Calculated properties

Cu2Ti2GeO8 in C2/m, monoclinic
functional: r2SCAN+U, with HSE06's ε∞
highest optical phonon frequency for q → 0 including the nonanalytic term: 765 cm^-1
zero-frequency birefringence: 2.23

LiNbO3-type FeScO3
functional: r2SCAN+U, with HSE06's ε∞
highest optical phonon frequency for q → 0 including the nonanalytic term: 713 cm^-1